Simulation summary

Pt(111)/a-Al2O3/Pt(111), model's only O atom bonded to five Al in the amorphous Al2O3 in a stack
functional: PBEsol on r2SCAN geometries
remark: atoms' shifts narrowly missed their lab check; one small model of the interface; the shift's zero is unsure by a few tenths of an eV
initial-state O 1s binding-energy shift (relative to the mean line 3 to 5.5 Å from the metal in the amorphous Al2O3): 0.65 eV

a-In–Ga–Zn–O with cation ratio In:Ga:Zn = 2:3:1, O atom (bonded to 1 In and 3 Ga; 3.23 Å from the defect) at interstitial H (charge +1; as a hydroxyl; nearest metals Ga at 2.6 Å, Ga at 2.6 Å, In at 2.7 Å, Zn at 2.8 Å and Ga at 2.8 Å)
functional: r2SCAN
remark: not checked against measurements; a learned potential made the glass; includes a lasting rearrangement of the glass; without the cell's charged background, about 0.2 eV higher per unit of positive charge; with the core hole its sign may differ
initial-state O 1s binding-energy shift (relative to its element's mean in the defect-free film): -0.14 eV
initial-state O 1s binding-energy shift (relative to the same atom without the defect): -0.03 eV

amorphous gallium-zinc oxide (1:2 Ga:Zn), O atom (bonded to 2 Ga and 2 Zn; 3.91 Å from the defect) at an O vacancy (charge +2; the missing O was bonded to 1 Ga and 2 Zn; nearest metals Zn at 1.8 Å, Ga at 1.9 Å, Zn at 2.2 Å, Ga at 3.1 Å and Zn at 3.4 Å)
functional: r2SCAN
remark: not checked against measurements; a learned potential made the glass; includes a lasting rearrangement of the glass; without the cell's charged background, about 0.2 eV higher per unit of positive charge; with the core hole its sign may differ
initial-state O 1s binding-energy shift (relative to its element's mean in the defect-free film): -0.31 eV
initial-state O 1s binding-energy shift (relative to the same atom without the defect): 0.03 eV

a-In–Ga–Zn–O with cation ratio In:Ga:Zn = 2:1:3, O atom (bonded to 1 In, 1 Ga and 1 Zn; 2.11 Å from the defect) at interstitial H (charge +1; as a hydroxyl; nearest metals Ga at 2.5 Å, In at 2.5 Å, Ga at 2.8 Å, Zn at 2.9 Å and In at 2.9 Å)
functional: r2SCAN
remark: not checked against measurements; a learned potential made the glass; without the cell's charged background, about 0.2 eV higher per unit of positive charge; with the core hole its sign may differ
initial-state O 1s binding-energy shift (relative to its element's mean in the defect-free film): 0.29 eV
initial-state O 1s binding-energy shift (relative to the same atom without the defect): 0.29 eV

a-In–Ga–Zn–O with cation ratio In:Ga:Zn = 1:4:1, O atom (bonded to 2 Ga and 1 Zn; 3.11 Å from the defect) at an O vacancy (charge 0; the missing O was bonded to 3 Ga and 1 Zn; nearest metals Ga at 1.4 Å, Ga at 1.8 Å, Ga at 2.4 Å, Zn at 2.5 Å and Ga at 3.7 Å)
functional: r2SCAN
remark: not checked against measurements; a learned potential made the glass; with the core hole its sign may differ
initial-state O 1s binding-energy shift (relative to its element's mean in the defect-free film): -0.84 eV
initial-state O 1s binding-energy shift (relative to the same atom without the defect): -0.02 eV

amorphous form of In2O3, O atom (bonded to 3 In; to 4 In without the defect; 2.84 Å from the defect) at an O vacancy with one H 3.8 Å away (charge -1; as H on metal; the missing O was bonded to 3 In; the metals nearest to the vacant site are In at 1.8 Å, In at 1.9 Å, In at 2.2 Å, In at 3.5 Å and In at 3.5 Å)
functional: r2SCAN
remark: not checked against measurements; a learned potential made the glass; it may ionize in a larger cell; metals trap two of the electrons, and in HSE06 such forms are almost never as stable as charge +1; without the cell's charged background, about 0.2 eV higher per unit of positive charge; with the core hole its sign may differ
initial-state O 1s binding-energy shift (relative to its element's mean in the defect-free film): 0.02 eV
initial-state O 1s binding-energy shift (relative to the same atom without the defect): -0.06 eV

a-In–Ga–Zn–O with cation ratio In:Ga:Zn = 1:1:4, O atom (bonded to 1 Ga and 2 Zn; 3.63 Å from the defect) at an O vacancy holding one H (charge -1; as H on metal; the missing O was bonded to 1 Ga and 2 Zn; nearest metals Zn at 1.4 Å, Ga at 1.8 Å, Zn at 2.0 Å, Zn at 3.4 Å and In at 3.6 Å)
functional: r2SCAN
remark: not checked against measurements; a learned potential made the glass; it may ionize in a larger cell; metals trap two of the electrons, and in HSE06 such forms are almost never as stable as charge +1; without the cell's charged background, about 0.2 eV higher per unit of positive charge; with the core hole its sign may differ
initial-state O 1s binding-energy shift (relative to its element's mean in the defect-free film): -0.33 eV
initial-state O 1s binding-energy shift (relative to the same atom without the defect): 0.05 eV

low-density amorphous InGaZnO4 (5.24 g/cm³), O atom (bonded to 2 In, 1 Ga and 1 Zn; 2.65 Å from the defect) at an O vacancy with one H 2.5 Å away (charge -1; as H on metal; the missing O was bonded to 2 In and 2 Zn; the metals nearest to the vacant site are In at 1.7 Å, Zn at 1.8 Å, In at 2.1 Å, Zn at 2.3 Å and Ga at 3.4 Å)
functional: r2SCAN
remark: not checked against measurements; a learned potential made the glass; it may ionize in a larger cell; metals trap two of the electrons, and in HSE06 such forms are almost never as stable as charge +1; without the cell's charged background, about 0.2 eV higher per unit of positive charge; with the core hole its sign may differ
initial-state O 1s binding-energy shift (relative to its element's mean in the defect-free film): -0.12 eV
initial-state O 1s binding-energy shift (relative to the same atom without the defect): 0.01 eV

amorphous gallium-zinc oxide (1:1 Ga:Zn), O atom (bonded to 1 Ga and 2 Zn; 3.28 Å from the defect) at an O vacancy holding one H (charge +1; as H on metal; the missing O was bonded to 1 Ga and 3 Zn; nearest metals Zn at 1.9 Å, Zn at 1.9 Å, Ga at 2.0 Å, Zn at 2.4 Å and Zn at 3.7 Å)
functional: r2SCAN
remark: not checked against measurements; a learned potential made the glass; without the cell's charged background, about 0.2 eV higher per unit of positive charge; with the core hole its sign may differ
initial-state O 1s binding-energy shift (relative to its element's mean in the defect-free film): -0.53 eV
initial-state O 1s binding-energy shift (relative to the same atom without the defect): 0.17 eV

a-In–Ga–Zn–O with cation ratio In:Ga:Zn = 1:3:6, O atom (bonded to 1 Ga and 2 Zn; 3.95 Å from the defect) at an O vacancy holding one H (charge +1; as H on metal; the missing O was bonded to 1 Ga and 3 Zn; nearest metals Ga at 1.7 Å, Zn at 2.0 Å, Zn at 2.1 Å, Zn at 2.6 Å and Zn at 3.4 Å)
functional: r2SCAN
remark: not checked against measurements; a learned potential made the glass; without the cell's charged background, about 0.2 eV higher per unit of positive charge; with the core hole its sign may differ
initial-state O 1s binding-energy shift (relative to its element's mean in the defect-free film): -0.07 eV
initial-state O 1s binding-energy shift (relative to the same atom without the defect): 0.07 eV

amorphous gallium-zinc oxide (2:1 Ga:Zn), O atom (bonded to 1 Ga and 2 Zn; 3.57 Å from the defect) at interstitial H (charge -1; as a hydroxyl; nearest metals Ga at 2.5 Å, Ga at 2.7 Å, Ga at 3.1 Å, Ga at 3.3 Å and Ga at 3.3 Å)
functional: r2SCAN
remark: not checked against measurements; a learned potential made the glass; metals trap two of the electrons; includes a lasting rearrangement of the glass; without the cell's charged background, about 0.2 eV higher per unit of positive charge; with the core hole its sign may differ
initial-state O 1s binding-energy shift (relative to its element's mean in the defect-free film): -0.11 eV
initial-state O 1s binding-energy shift (relative to the same atom without the defect): 0.01 eV

amorphous In-Ga oxide (In:Ga = 3:1), O atom (bonded to 1 In and 2 Ga; 2.75 Å from the defect) at interstitial H (charge -1; as H on metal; nearest metals In at 1.8 Å, In at 2.3 Å, Ga at 2.4 Å, Ga at 2.6 Å and Ga at 2.9 Å)
functional: r2SCAN
remark: not checked against measurements; a learned potential made the glass; it may ionize in a larger cell; usually not the lowest form at this charge; without the cell's charged background, about 0.2 eV higher per unit of positive charge; with the core hole its sign may differ
initial-state O 1s binding-energy shift (relative to its element's mean in the defect-free film): -0.27 eV
initial-state O 1s binding-energy shift (relative to the same atom without the defect): -0.01 eV

amorphous indium-zinc oxide (1:1 In:Zn), O atom (bonded to 1 In and 2 Zn; 3.26 Å from the defect) at an O vacancy with one H 4.1 Å away (charge -1; as H on metal; the missing O was bonded to 2 In and 2 Zn; the metals nearest to the vacant site are Zn at 1.6 Å, In at 1.8 Å, In at 2.5 Å, In at 3.1 Å and Zn at 3.3 Å)
functional: r2SCAN
remark: not checked against measurements; a learned potential made the glass; metals trap two of the electrons, and in HSE06 such forms are almost never as stable as charge +1; without the cell's charged background, about 0.2 eV higher per unit of positive charge; with the core hole its sign may differ
initial-state O 1s binding-energy shift (relative to its element's mean in the defect-free film): -0.42 eV
initial-state O 1s binding-energy shift (relative to the same atom without the defect): 0.02 eV

amorphous gallium-zinc oxide (1:5 Ga:Zn), O atom (bonded to 1 Ga and 3 Zn; 3.64 Å from the defect) at interstitial H (charge +1; as a hydroxyl; nearest metals Zn at 2.5 Å, Zn at 2.5 Å, Zn at 2.6 Å, Zn at 2.8 Å and Zn at 2.9 Å)
functional: r2SCAN
remark: not checked against measurements; a learned potential made the glass; includes a lasting rearrangement of the glass; without the cell's charged background, about 0.2 eV higher per unit of positive charge; with the core hole its sign may differ
initial-state O 1s binding-energy shift (relative to its element's mean in the defect-free film): 0.38 eV
initial-state O 1s binding-energy shift (relative to the same atom without the defect): -0.19 eV

amorphous In-Ga oxide (In:Ga = 1:2), O atom (bonded to 3 Ga; 3.23 Å from the defect) at interstitial H (charge +1; as a hydroxyl; nearest metals Ga at 2.6 Å, Ga at 2.6 Å, Ga at 2.7 Å, Ga at 3.1 Å and In at 3.3 Å)
functional: r2SCAN
remark: not checked against measurements; a learned potential made the glass; includes a lasting rearrangement of the glass; without the cell's charged background, about 0.2 eV higher per unit of positive charge; with the core hole its sign may differ
initial-state O 1s binding-energy shift (relative to its element's mean in the defect-free film): 0.49 eV
initial-state O 1s binding-energy shift (relative to the same atom without the defect): 0.17 eV

a-In–Ga–Zn–O with cation ratio In:Ga:Zn = 3:2:1, O atom (bonded to 2 In and 1 Ga; 3.20 Å from the defect) at an O vacancy (charge +2; the missing O was bonded to 4 In; nearest metals In at 2.3 Å, In at 2.4 Å, In at 2.6 Å, In at 2.7 Å and Ga at 3.3 Å)
functional: r2SCAN
remark: not checked against measurements; a learned potential made the glass; the structure isn't a minimum in HSE06; without the cell's charged background, about 0.2 eV higher per unit of positive charge; with the core hole its sign may differ
initial-state O 1s binding-energy shift (relative to its element's mean in the defect-free film): 0.12 eV
initial-state O 1s binding-energy shift (relative to the same atom without the defect): 0.00 eV

amorphous indium-gallium oxide (1:5 In:Ga), O atom (bonded to 1 In and 2 Ga; 3.07 Å from the defect) at an O vacancy holding one H (charge -1; as H on metal; the missing O was bonded to 1 In and 2 Ga; nearest metals In at 1.9 Å, Ga at 2.0 Å, Ga at 2.8 Å, Ga at 3.5 Å and Ga at 3.6 Å)
functional: r2SCAN
remark: not checked against measurements; a learned potential made the glass; it may ionize in a larger cell; metals trap two of the electrons, and in HSE06 such forms are almost never as stable as charge +1; without the cell's charged background, about 0.2 eV higher per unit of positive charge; with the core hole its sign may differ
initial-state O 1s binding-energy shift (relative to its element's mean in the defect-free film): -0.37 eV
initial-state O 1s binding-energy shift (relative to the same atom without the defect): -0.17 eV

amorphous indium-gallium oxide (2:1 In:Ga), O atom (bonded to 4 In; 3.99 Å from the defect) at interstitial H (charge -1; as H on metal; nearest metals Ga at 1.6 Å, In at 2.1 Å, In at 2.6 Å, In at 3.2 Å and In at 3.5 Å)
functional: r2SCAN
remark: not checked against measurements; a learned potential made the glass; usually not the lowest form at this charge; without the cell's charged background, about 0.2 eV higher per unit of positive charge; with the core hole its sign may differ
initial-state O 1s binding-energy shift (relative to its element's mean in the defect-free film): -0.09 eV
initial-state O 1s binding-energy shift (relative to the same atom without the defect): -0.18 eV

amorphous In-Ga-Zn oxide (In:Ga:Zn = 3:1:1), O atom (bonded to 3 In; 2.83 Å from the defect) at an O vacancy with one H 2.7 Å away (charge -1; as H on metal; the missing O was bonded to 2 In and 1 Ga; the metals nearest to the vacant site are In at 1.5 Å, Ga at 1.7 Å, In at 2.9 Å, Zn at 3.2 Å and In at 3.3 Å)
functional: r2SCAN
remark: not checked against measurements; a learned potential made the glass; metals trap two of the electrons, and in HSE06 such forms are almost never as stable as charge +1; includes a lasting rearrangement of the glass; without the cell's charged background, about 0.2 eV higher per unit of positive charge; with the core hole its sign may differ
initial-state O 1s binding-energy shift (relative to its element's mean in the defect-free film): -0.31 eV
initial-state O 1s binding-energy shift (relative to the same atom without the defect): -0.12 eV

amorphous indium-zinc oxide (1:5 In:Zn), O atom (bonded to 4 Zn; 3.49 Å from the defect) at interstitial H (charge +1; as a hydroxyl; nearest metals Zn at 2.4 Å, Zn at 2.5 Å, Zn at 2.5 Å, Zn at 2.6 Å and Zn at 2.6 Å)
functional: r2SCAN
remark: not checked against measurements; a learned potential made the glass; includes a lasting rearrangement of the glass; without the cell's charged background, about 0.2 eV higher per unit of positive charge; with the core hole its sign may differ
initial-state O 1s binding-energy shift (relative to its element's mean in the defect-free film): -0.19 eV
initial-state O 1s binding-energy shift (relative to the same atom without the defect): 0.16 eV

amorphous indium-zinc oxide (1:3 In:Zn), O atom (neighbours Zn at 1.88 Å (which has 4 O), Zn at 1.95 Å (4 O), Zn at 1.96 Å (4 O)), defect-free, quenched sample 5
functional: r2SCAN
remark: not checked against measurements; a learned potential made the glass
initial-state O 1s binding-energy shift (relative to its element's mean in the defect-free film): -0.25 eV

amorphous indium-gallium oxide (1:1 In:Ga), O atom (bonded to 3 In and 1 Ga; 3.44 Å from the defect) at interstitial H (charge -1; as a hydroxyl; nearest metals Ga at 2.4 Å, In at 2.5 Å, In at 2.6 Å, Ga at 3.1 Å and In at 3.2 Å)
functional: r2SCAN
remark: not checked against measurements; a learned potential made the glass; metals trap two of the electrons, and in HSE06 such forms are almost never as stable as charge +1; includes a lasting rearrangement of the glass; without the cell's charged background, about 0.2 eV higher per unit of positive charge; with the core hole its sign may differ
initial-state O 1s binding-energy shift (relative to its element's mean in the defect-free film): 0.51 eV
initial-state O 1s binding-energy shift (relative to the same atom without the defect): -0.06 eV

amorphous indium-zinc oxide (2:1 In:Zn), O atom (neighbours Zn at 2.01 Å (which has 4 O), In at 2.03 Å (4 O), In at 2.17 Å (6 O), In at 2.23 Å (6 O); 3.92 Å from the defect) at an O vacancy (charge +2; the missing O was bonded to 3 In and 1 Zn; nearest metals In at 2.3 Å, Zn at 2.4 Å, In at 2.7 Å, In at 2.8 Å and In at 3.0 Å)
functional: r2SCAN
remark: not checked against measurements; a learned potential made the glass; includes a lasting rearrangement of the glass; without the cell's charged background, about 0.2 eV higher per unit of positive charge; with the core hole its sign may differ
initial-state O 1s binding-energy shift (relative to its element's mean in the defect-free film): 0.63 eV
initial-state O 1s binding-energy shift (relative to the same atom without the defect): 1.15 eV

a-In–Ga–Zn–O with cation ratio In:Ga:Zn = 1:2:1, O atom (bonded to 2 Ga and 1 Zn; to 2 Ga and 2 Zn without the defect; 2.85 Å from the defect) at interstitial H (charge -1; as a hydroxyl; nearest metals Zn at 2.3 Å, Zn at 2.4 Å, Ga at 2.6 Å, Zn at 2.8 Å and Ga at 3.1 Å)
functional: r2SCAN
remark: not checked against measurements; a learned potential made the glass; metals trap two of the electrons, and in HSE06 such forms are almost never as stable as charge +1; without the cell's charged background, about 0.2 eV higher per unit of positive charge; with the core hole its sign may differ
initial-state O 1s binding-energy shift (relative to its element's mean in the defect-free film): -0.31 eV
initial-state O 1s binding-energy shift (relative to the same atom without the defect): -0.56 eV